Computed values

gaseous GeH2Cl2, name: dichlorogermane
functional: B2GP-PLYP-D3(BJ)//ωB97X-D3(BJ)
IP_vert: 11.39 eV

gaseous MoO2Br, name: bromodioxomolybdenum
functional: CCSD(T)//ωB97X-D3(BJ)
remark: not checked against measurements
IP_vert: 9.35 eV
adiabatic ionisation potential (AIP): 9.15 eV
vertical electron affinity (VEA): 2.11 eV

gaseous BrCl, name: bromine monochloride
functional: PBE0-D3(BJ)//ωB97X-D3(BJ)
remark: not checked against measurements
IP_vert: 10.79 eV
adiabatic ionisation potential (AIP): 10.71 eV
vertical electron affinity (VEA): 1.19 eV
adiabatic electron affinity (EA_a): 2.61 eV
VDE (anion): 3.98 eV

gaseous GaH2(SMe), name: dihydrido(methanethiolato)gallium
functional: B2GP-PLYP-D3(BJ)//ωB97X-D3(BJ)
remark: not checked against measurements
IP_vert: 9.25 eV
adiabatic ionisation potential (AIP): 8.81 eV
adiabatic electron affinity (EA_a): 0.33 eV
VDE (anion): 1.18 eV

gaseous HiPr-fmd, name: N,N'-diisopropylformamidine
functional: PBE0-D3(BJ)//ωB97X-D3(BJ)
IP_vert: 8.01 eV
adiabatic ionisation potential (AIP): 7.70 eV

gaseous InClI2, name: chlorodiiodoindium
functional: r²SCAN-D4//ωB97X-D3(BJ)
remark: not checked against measurements
IP_vert: 9.41 eV
adiabatic ionisation potential (AIP): 9.37 eV
adiabatic electron affinity (EA_a): 2.53 eV

gaseous SiH(NMe2)2, name: bis(dimethylamido)hydridosilicon
functional: ωB97M-V//ωB97X-D3(BJ)
remark: not checked against measurements
IP_vert: 6.61 eV
adiabatic ionisation potential (AIP): 5.32 eV
vertical electron affinity (VEA): 0.29 eV
adiabatic electron affinity (EA_a): 1.12 eV
VDE (anion): 2.01 eV

gaseous HNMe2, name: dimethylamine
functional: r²SCAN-D4//ωB97X-D3(BJ)
remark: this method's mean absolute error is over its lab check's limit
IP_vert: 8.68 eV

gaseous SiCl4, name: silicon tetrachloride
functional: CCSD(T)//ωB97X-D3(BJ)
IP_vert: 12.08 eV
adiabatic ionisation potential (AIP): 11.51 eV
adiabatic electron affinity (EA_a): 0.57 eV

gaseous WOCl4(NCMe), name: (acetonitrile)tetrachlorooxotungsten
functional: r²SCAN-D4//ωB97X-D3(BJ)
remark: not checked against measurements
IP_vert: 9.74 eV
adiabatic ionisation potential (AIP): 9.36 eV
vertical electron affinity (VEA): 2.49 eV
AEA to a weakly bound anionic complex of fragments: 3.12 eV
vertical detachment energy of the anion (weakly bound fragments): 3.94 eV

gaseous AsClBr, name: bromochloroarsenic
functional: CCSD(T)//ωB97X-D3(BJ)
remark: not checked against measurements
IP_vert: 8.57 eV
adiabatic ionisation potential (AIP): 8.49 eV
vertical electron affinity (VEA): 1.64 eV

gaseous GeCl2(C2H4), name: dichloro(ethylene)germanium
functional: CCSD(T)//ωB97X-D3(BJ)
remark: not checked against measurements
IP_vert: 9.71 eV
adiabatic ionisation potential (AIP): 8.95 eV
vertical electron affinity (VEA): 0.43 eV
adiabatic electron affinity (EA_a): 1.36 eV
VDE (anion): 2.49 eV

gaseous Si(NH2)(NMe2), name: amido(dimethylamido)silicon
functional: r²SCAN-D4//ωB97X-D3(BJ)
remark: not checked against measurements
IP_vert: 8.16 eV
adiabatic ionisation potential (AIP): 7.65 eV

gaseous ZrCp2, name: bis(cyclopentadienyl)zirconium
functional: r²SCAN-D4//ωB97X-D3(BJ)
remark: not checked against measurements
IP_vert: 5.42 eV
adiabatic ionisation potential (AIP): 5.32 eV
vertical electron affinity (VEA): 0.43 eV
adiabatic electron affinity (EA_a): 0.52 eV
VDE (anion): 0.46 eV

gaseous RhCl2(OH), name: dichloro(hydroxo)rhodium
functional: PBE0-D3(BJ)//ωB97X-D3(BJ)
remark: not checked against measurements; a ground state's spin is unsure
IP_vert: 9.72 eV
adiabatic ionisation potential (AIP): 9.67 eV
vertical electron affinity (VEA): 2.45 eV
adiabatic electron affinity (EA_a): 3.51 eV

gaseous AsOBr3, name: tribromooxoarsenic
functional: ωB97M-V//ωB97X-D3(BJ)
remark: not checked against measurements
IP_vert: 10.78 eV
adiabatic ionisation potential (AIP): 10.11 eV
vertical electron affinity (VEA): 2.03 eV
adiabatic electron affinity (EA_a): 3.15 eV
VDE (anion): 4.04 eV